DFT results

## monoclinic Ge2SiN4 in Pm, monoclinic
hybrid DFT (HSE06) results
calculated maximum gap around the Fermi energy: 4.213 eV
calculated E_gap (HOMO-LUMO): 4.213 eV

## (100)-oriented monoclinic NiCu5 surface in C2/m, monoclinic, 6.1 Å film
PET-MAD-S 1.6 (machine-learned potential) results
surface energy: 1.71 J m-2

## (100)-oriented tetragonal Sb2POCl surface in P4/nmm, tetragonal, 5.8 Å film
DFT (PBE) results
mean density of states in a window of roughly ±0.2 eV centred on E_F: 0.188 states/eV per atom

## (110)-oriented orthorhombic Al2PAs surface in Pmn2_1, orthorhombic, 10.2 Å film
PW91 results
IP: 5.53 eV